DFT results

At the r2SCAN+rVV10 level, the band of the symmetric Hf-O stretch of OH bonded to two Hf (mixed with the bend of OH bonded to two Hf; Hf-O stretch of OH bonded to two Hf; 2 modes per cell) at the reacting site before the step O-H* + O-HfCl3* → (O)2HfCl2* + HCl (earlier: HfCl4 binds at O-H and loses Cl as HCl) on hydroxyl-terminated monoclinic HfO2(-111) with 2.3 terminal and 2.3 bridged OH per nm² (A_cell = 1.3 nm²) (remark: not checked against measurements; less sure, as it couples to atoms that were held) shows a per-cell infrared absorption intensity for light polarized normal to the surface of 23 km/mol. According to DFT (r2SCAN), Na substituting for Zn at the Zn core of a 30° Shockley partial in zinc telluride (F-43m, cubic) (Burgers vector 1/6⟨112⟩, line along ⟨110⟩, glide plane (111), core structure: glide set, unreconstructed, one defect per 17.3 Å of line) (remark: this method missed its lab check in Si; includes the potential of a charged line, which depends on the cell) has a defect–dislocation interaction energy, attraction counted as positive, Fermi energy 0.44 eV above the valence band edge of 0.93 eV and a defect–dislocation interaction energy, attraction counted as positive, Fermi energy 1.04 eV above the valence band edge of 0.93 eV.